Computed values

The reaction [C6H6N]* + Hf(NO3)4 → NO3* + [C6H6N]Hf(NO3)3 at a full inhibitor layer of aniline (bound by aniline + OH* → C6H6N* + H2O; 4.2 per nm²), less one molecule per cell, on amorphous HfO2 surface bearing 6.7 OH groups per nm² (in-plane cell area 1.19 nm², pressure of the gas 10 Pa) was studied in transition-state theory on rev-vdW-DF2//r2SCAN+rVV10 (remark: not checked against measurements; from a constrained structure, not a true saddle; one patch of a glass that a learned potential made; with estimated vibrations), where its lg(k/s⁻¹) for the reaction starting from the adsorbed state, 250 °C equals 0.3.

Within transition-state theory on ωB97M-V//r2SCAN+rVV10, the reaction MoOCl4 → MoOCl4* (with its Mo=O added across a bond of the surface's Si, which opens) on α-cristobalite SiO2(101) with 4.9 OCH3 per nm² (1.63 nm² cell, gas at 10 Pa) (remark: r2SCAN+rVV10 missed its lab check on sticking probabilities; the product can fall back, so it assumes a further step that takes 1 s; with estimated vibrations) is found to have a log10 of the site-normalized net reaction rate in s⁻¹ at 150 °C, with competing channels neglected of -32.7, a log10 of the site-normalized net reaction rate in s⁻¹ at 250 °C, with competing channels neglected of -26.9, a log10 of the site-normalized net reaction rate in s⁻¹ at 350 °C, with competing channels neglected of -24.3 and a log10 of the site-normalized net reaction rate in s⁻¹ at 450 °C, with competing channels neglected of -22.9.

Within transition-state theory on r2SCAN+rVV10, the reaction O-H* + HfCl4 → O-HfCl3* + HCl at a full inhibitor layer of 3-hexyne (bound by hexyne + H* → C6H11*; 3.1 per nm²), less one molecule per cell, on TiN(111) + 1 ML O (next-layer N sites) + 1/3 ML H (on O) (in-plane cell area 1.62 nm², pressure of the gas 10 Pa) (remark: not checked against measurements; with estimated vibrations) is found to have an Arrhenius activation energy for product desorption into the gas phase at 250 °C of 0.34 eV, a log10 of the pre-exponential factor for product desorption in s⁻¹ at 250 °C of 14.4 and a log10 of the first-order rate constant for desorption of the gaseous product in s⁻¹ at 250 °C of 11.1.

Within HSE06-D3(BJ)//r2SCAN+rVV10, (cyclopentadienyl)tris(dimethylamido)hafnium adsorbed on a full inhibitor layer of octylphosphonic acid (bound by OctPO3H2 + NH2* → PC8H18O3* + NH3; 4.3 per nm²) on amorphous Si3N4 with 4.3 NH2 and 4.3 NH per nm² (1.16 nm² cell) (remark: not checked against measurements; one patch of a glass that a learned potential made; the slab has a lower form) is found to have a non-dissociative adsorption energy (negative if bound) of -0.62 eV.

Within transition-state theory on optB88-vdW//r2SCAN+rVV10, the reaction Ru(tmm)(CO)3 → Ru(tmm)(CO)2* + CO* (Ru(tmm)(CO)3 = tricarbonyl(trimethylenemethane)ruthenium) at a full inhibitor layer of phenol (bound by phenol → C6H5O* + ½ H2; 2.5 per nm²) on clean Ru(0001) (in-plane cell area 1.57 nm², pressure of the gas 10 Pa) (remark: not checked against measurements; from a constrained structure, not a true saddle; the inhibitors move aside, over an unknown barrier; the top may be a constrained point on the way into the layer; with estimated vibrations) is found to have an Arrhenius activation energy referenced to the adsorbed state at 250 °C of 1.31 eV, a lg(k/s⁻¹) for the reaction starting from the adsorbed state, 250 °C of -0.6, a log10 of the backward rate constant (s⁻¹) at 250 °C of 4.4 and a log10 of the forward turnover frequency in s⁻¹ at 250 °C, neglecting the reverse reaction of -8.3.

Within transition-state theory on r2SCAN+rVV10, the reaction Ru(tmm)(CO)3 → RuC7H6O3* (in which the surface's O-H bond parts; Ru(tmm)(CO)3 = tricarbonyl(trimethylenemethane)ruthenium) at a full inhibitor layer of butanethiol (bound by BuSH + OH* → C4H9S* + H2O; 5.8 per nm²) on hydroxylated hexagonal La2O3(0001), with 10.0 OH per nm² (1.20 nm² cell, gas at 10 Pa) (remark: not checked against measurements; from a constrained structure, not a true saddle; the final products' energy is unknown; the slab has a lower form; the surface has many forms, and lower ones may exist; with estimated vibrations) is found to have a log10 of the site-normalized net reaction rate in s⁻¹ at 150 °C, with competing channels neglected of -64.1, a log10 of the site-normalized net reaction rate in s⁻¹ at 250 °C, with competing channels neglected of -52.1 and a log10 of the site-normalized net reaction rate in s⁻¹ at 350 °C, with competing channels neglected of -43.9.

The reaction C5H7O2* + H2O → Hacac + OH* at a full inhibitor layer of acetylacetone (enol) (bound by Hacac + OH* → C5H7O2* + H2O; 2.5 per nm²) on disordered RuO2 layer on Ru(0001), with 3.8 OH per nm² (a model of ruthenium's native oxide) (1.57 nm² cell) was studied in RPBE//r2SCAN+rVV10 (remark: r2SCAN+rVV10 missed its lab check on layers' densities and losses; a higher saddle may lie on the way; an unconfirmed saddle; its electronic state is in doubt; one patch of a glass that a learned potential made; the saddle covers only an earlier part of the step), where its activation barrier from the adsorbed state equals 1.01 eV and its TS energy relative to separated reactants equals 0.82 eV.

Within transition-state theory on r2SCAN+rVV10, the reaction C8H11O3Si* + H2 → C8H12O3Si + H* at a full inhibitor layer of trimethoxy(phenyl)silane (bound by SiPh(OMe)3 + H* → SiC8H11O2* + CH4O; 1.8 per nm²) on amorphous Al2O3 surface bearing 7.2 OH groups per nm² (in-plane cell area 1.11 nm², pressure of the gas 10 Pa) (remark: this method missed its lab check on layers' densities and losses; crowded by its periodic images; one patch of a glass that a learned potential made; other bonds change too; the slab has a lower form; with estimated vibrations) is found to have a log10 of the backward rate constant (s⁻¹) at 250 °C of 10.0.

Within rev-vdW-DF2//r2SCAN+rVV10, the reaction Al(iBu)3 → Al(iBu)2* + iBu* (Al(iBu)3 = triisobutylaluminium) at a full inhibitor layer of (dimethylamino)trimethylsilane (bound by SiMe3(NMe2) → SiC5H14N* + ½ H2; 2.0 per nm²) on clean W(110) (in-plane cell area 1.48 nm²) (remark: not checked against measurements; the inhibitors move aside, over an unknown barrier) is found to have an energy of the adsorbed products relative to the separated reactants of 1.01 eV.

The reaction [C6H12BO2]* + MoO2Cl2 → Cl* + [C6H12BO2]MoO2Cl* at a full inhibitor layer of pinacolborane (bound by HBpin → BC6H12O2* + ½ H2; 2.6 per nm²) on clean Mo(110) (in-plane cell area 1.54 nm², pressure of the gas 10 Pa) was studied in transition-state theory on rev-vdW-DF2//r2SCAN+rVV10 (remark: not checked against measurements; from a constrained structure, not a true saddle; its electronic state is in doubt; the adsorbed precursor is ionized, so this holds only at about one per cell; the top may be a constrained point on the way into the layer; with estimated vibrations), where its Arrhenius activation energy referenced to the adsorbed state at 400 °C equals 1.44 eV and its lg(k/s⁻¹) for the reaction starting from the adsorbed state, 400 °C equals 1.4.

Within transition-state theory on ωB97M-V//r2SCAN+rVV10, the reaction Mo(NMe2)3* + H2 → MoH(NMe2)2* + HNMe2 (with further changes of bonds) on hydroxylated monoclinic ZrO2(-111), with 4.5 bridging OH per nm², carrying the product of O-H* + Mo(NMe2)4 → O-Mo(NMe2)3* + HNMe2 (in-plane cell area 1.33 nm², pressure of the gas 10 Pa) (remark: not checked against measurements; a barrierless path may exist; the precursor's own reaction is doubtful) is found to have a log10 γ (γ = reaction probability per collision) at 250 °C of -10.9.

Within r2SCAN+rVV10, the reaction Ru(acac)(CO)2* + H2 → RuH(CO)2* + Hacac on amorphous Ta2O5 with 4.7 OH per nm², carrying the product of O-H* + Ru(acac)2(CO)2 → O-Ru(acac)(CO)2* + Hacac (in-plane cell area 1.27 nm²) (remark: not checked against measurements; one patch of a glass that a learned potential made; the precursor's own reaction is doubtful; the reference surface relaxed to a lower form; the slab has a lower form) is found to have an energy of the adsorbed products relative to the separated reactants of 0.23 eV, an overall reaction energy, separated reactants to separated products of 1.01 eV and a by-product desorption energy of 0.78 eV.